3-hexyne adsorbed on dried amorphous SiO2, with strained, exposed Si and 1.4 free OH per nm², coverage 0.69 per nm², reacted: 1 of its C on 1 Si, 1 of its C on 1 O, inserted into a surface bond, and in the surface 1 Si-O bond opened | r²SCAN+rVV10 (remark: this method missed its lab check; one small patch, and a learned potential made the glass; the surface is metastable, as it has a lower form; other products may be lower) | reactive adsorption energy from the gas (negative if exothermic) -2.05 eV